trigonal TiNb<sub>3</sub>CN<sub>3</sub> (P3m1), +0.8% isotropic strain within the (0001) plane; DFT-HSE06; theoretical band gap 0.00 eV
Pt3Rh2Al (Cmmm), on the lattice of Pt3Cu2Al; DFT-HSE06; theoretical band gap 0.00 eV